DFT results

| Formula | Space group | Case | Functional | Result |
|---|---|---|---|---|
| C1 W1 Zr1 | P6̄2m | - | RPA@r2SCAN | formation energy from the elements 0.05 eV atom⁻¹ |
| Ni3AgN | Pm-3m | -3% biaxial strain in the (001) plane | DFT (LDA) | magnetization M 0.00 μB/atom |